Computed values

With phonons at Γ and the response to a field (r²SCAN+rVV10), we obtain for cubic Li2CuSb (F-43m) (temperature: 600, bands: hse06, carriers: holes, doping: 19) a static dielectric constant used in AMSET of 21.5 and an effective phonon energy for polar optical scattering of 32 meV.
Calculations on cubic PtN2 (Pa-3) (temperature: 600, bands: hse06, carriers: electrons, doping: 21) with phonons at Γ and the response to a field (r²SCAN) yield a static dielectric constant used in AMSET of 19.2 and an effective phonon energy for polar optical scattering of 54 meV.
With phonons at Γ and the response to a field (r²SCAN+rVV10), we obtain for rhombohedral Pb3GeTe3S (R3m) (temperature: 300, bands: hse06, carriers: holes, doping: 19) a static dielectric constant used in AMSET of 44.5 and an effective phonon energy for polar optical scattering of 15 meV.
Calculations on orthorhombic KGaSb4 (Pnma) (temperature: 600, bands: hse06, carriers: holes, doping: 19) with phonons at Γ and the response to a field (r²SCAN+rVV10) yield a static dielectric constant used in AMSET of 13.7 and an effective phonon energy for polar optical scattering of 16 meV.
With phonons at Γ and the response to a field (r²SCAN), we obtain for HgCd3Sb3As2P3 (P21) a static dielectric constant used in AMSET of 13.7 and an effective phonon energy for polar optical scattering of 15 meV.
Calculations on rhombohedral Bi2SeS2 (R-3m) (temperature: 900, carriers: holes, doping: 19) with phonons at Γ and the response to a field (r²SCAN+rVV10) yield a static dielectric constant used in AMSET of 58.1 and an effective phonon energy for polar optical scattering of 26 meV.
With phonons at Γ and the response to a field (r²SCAN+rVV10), we obtain for rhombohedral LiGa6Si (R-3m) (temperature: 900, bands: hse06, carriers: holes, doping: 19) a static dielectric constant used in AMSET of 24.3 and an effective phonon energy for polar optical scattering of 22 meV.
Calculations on orthorhombic BiScTe3 (Pnma) (temperature: 600, bands: hse06, carriers: holes, doping: 19) with phonons at Γ and the response to a field (r²SCAN+rVV10) yield a static dielectric constant used in AMSET of 28.0 and an effective phonon energy for polar optical scattering of 14 meV.